Within r2SCAN on HSE06 geometries, a chlorine substitutional on oxygen in cubic Y$_2$O$_3$ (charge -1, spin 1, about C1 symmetry, nucleus: Y with 6 O at 2.23 to 2.37 Å, 3.53 Å from the atom with the most spin, mean of 2 alike) (remark: hardly checked against measurements for such a metal; the orbital term is left out, and may be large; the isotropic part lacks core polarization) is found to have an isotropic part of the ⁸⁹Y hyperfine tensor of -11.1 MHz and an anisotropic ⁸⁹Y hyperfine parameter b (A∥ = a + 2b) of -1.74 MHz.